Computed values

an isolated pair of neutral He and Cr atoms, lowest electronic state found by scalar-relativistic r2SCAN → highest occupied orbital energy (0.6 Å apart) -5.26 eV, highest occupied orbital energy (0.7 Å apart) -4.54 eV, highest occupied orbital energy (0.8 Å apart) -4.30 eV, highest occupied orbital energy (0.9 Å apart) -4.08 eV, highest occupied orbital energy (1 Å apart) -3.90 eV, highest occupied orbital energy (1.1 Å apart) -3.77 eV
amorphous InGaZnO4 of low density (4.75 g/cm³), O atom (bonded to 1 In and 2 Zn; 3.71 Å from the defect) at an O vacancy holding two H (charge 0; as two H on metals; the missing O was bonded to 2 In, 1 Ga and 1 Zn; nearest metals Zn at 2.0 Å, Ga at 2.4 Å, In at 2.5 Å, In at 2.5 Å and Ga at 3.3 Å) by r2SCAN meta-GGA (remark: not checked against measurements; a learned potential made the glass; with the core hole its sign may differ) → initial-state O 1s binding-energy shift (relative to its element's mean in the defect-free film) -0.44 eV, initial-state O 1s binding-energy shift (relative to the same atom without the defect) 0.14 eV
bare TiN(100), reaction [C4H7O]* + Mo(PhEt)2 → [C4H7O]Mo(PhEt)* + PhEt (Mo(PhEt)2 = bis(ethylbenzene)molybdenum) at a full inhibitor layer of butanal (bound by butanal → C4H7O* + ½ H2; 5.6 per nm²), 1.78 nm² cell, gas at 10 Pa by transition-state theory on rev-vdW-DF2//r2SCAN+rVV10 (remark: not checked against measurements; a higher saddle may lie on the way; from a constrained structure, not a true saddle; its electronic state is in doubt; with estimated vibrations) → Arrhenius activation energy of the reaction from the adsorbed state (250 °C) 4.81 eV, log10 of the rate constant of the reaction from the adsorbed state in s⁻¹ (250 °C) -33.5, log10 of the reverse rate constant in s⁻¹ (250 °C) -4.4
amorphous phase of In-Ga-Zn-O with 4:1:1 cation stoichiometry, O atom (of a hydroxyl; neighbours In at 2.24 Å (which has 6 O), In at 2.25 Å (6 O), In at 2.46 Å (5 O); H at 0.972 Å; 0.97 Å from the defect) at an O vacancy holding two H (charge +2; as one H on metal and a hydroxyl; the missing O was bonded to 4 In; nearest metals In at 2.1 Å, In at 2.2 Å, In at 2.3 Å, In at 2.7 Å and In at 3.6 Å) by r2SCAN meta-GGA (remark: such values missed their lab check; a learned potential made the glass; includes a lasting rearrangement of the glass) → quadrupole coupling C_Q of ¹⁷O -6.13 MHz, field-gradient asymmetry η 0.43